Calculated properties

formula & symmetry & case & functional & remark & ΔE$_{sub}$ [eV] \\
\hline
rhombohedral Ca3SiO5 & R3m & Cl substituting for O (site 6 of 9), 1 in 15 & MACE-MPA-0 (machine-learned potential) & - & 3.77 \\
TiMo$_{3}$C$_{2}$N$_{2}$ & P$\bar{3}$m1 & Ge substitutional on C, substitution level 1/8 & PET-OMat-S (machine-learned potential) & - & 3.37 \\
cubic ReO$_{3}$ & - & F substitutional on O, substitution level 1/24 & DFT-PBEsol & - & -0.46 \\
magnesium zinc sulfide (MgZn$_{2}$S$_{3}$) & R3m & Ga substitutional on Zn (site 1 of 2), substitution level 1/8 & DFT-PBEsol & - & 1.48 \\
yttrium indium nitride (Y$_{3}$InN$_{4}$) & R$\bar{3}$m & Zr substitutional on Y (site 1 of 2), substitution level 1/12 & LAK & doubtful: it includes the strain energy of another functional's geometry & 0.35 \\
rock-salt SnSe & Fm$\bar{3}$m & Bi substitutional on Sn, substitution level 1/16 & DFT-PBE & doubtful & 0.71 \\
Ru2GeSi & P4/mmm & Al substituting for Ge, 1 in 8 & PET-MAD-S 1.6 (machine-learned potential) & - & -1.59 \\
hafnium tin oxide (HfSnO$_{4}$) & Cmmm & W substitutional on Sn, +1.6% biaxial strain in the (100) plane ({110} in the parent tetragonal cell), 1/4 doping & DFT-PBE & - & 0.07 \\
InGaAlAs3 & Pm & Pb substituting for Al (site 1 of 2), 1 in 4 & DFT-PBEsol & - & 1.61 \\
titanium sulfide (TiS$_{2}$) & - & As substitutional on S in a sheet, substitution level 1/24 & PET-MAD-S 1.6 (machine-learned potential) & - & 2.38 \\
gallium aluminum oxide (Ga$_{3}$AlO$_{6}$) & R3 & In substitutional on Al, substitution level 1/4 & DFT-PBEsol & doubtful & 4.37 \\
BaSr & Pm-3m & K substituting for Ba, 1 in 16 & DFT-r2SCAN & doubtful: it includes the strain energy of another functional's geometry & 0.41 \\
SnGe$_{4}$Se$_{2}$Te$_{3}$ & Cm & As substitutional on Se (site 2 of 2), substitution level 1/6 & DFT-PBEsol & doubtful & 0.68 \\
hcp In & P6$_{3}$/mmc & substitutional Nb, substitution level 1/36 & DFT-PBE & - & 1.64 \\
intermetallic CoCuAl$_{3}$ & P3m1 & Pt substitutional on Cu, substitution level 1/6 & DFT-PBEsol & - & -1.57 \\
SnSi5Ge6 & Pmm2 & Sb substituting for Ge (site 4 of 4), 1 in 12 & PET-OMAD-S (machine-learned potential) & - & 0.66 \\